| Formula | Symmetry | System | Method | Remark | Result |
|---|---|---|---|---|---|
| ScTi4Rh5 | P4/mmm | (101) surface, 11.7 Å film | DFT-PBEsol | - | calculated band gap 0.0 eV |
| CoNi3Cu3 | R3m | (11-20) surface, 6.2 Å film | EAM (force field) | - | surface energy 1.9 J/m² |
| Pt2NiCu3 | I41/amd, no. 141 | (001) surface plane, d_slab = 11.0 Å | DFT-HSE06 | doubtful: it includes the strain energy of another functional's geometry | surface energy 1.8 J/m² |
| GdVO4 | I41/amd, no. 141 | Pt_V, on 1 of 6 sublattice sites | DD-PBE0 | doubtful | calculated widest gap near the Fermi level 2.512 eV |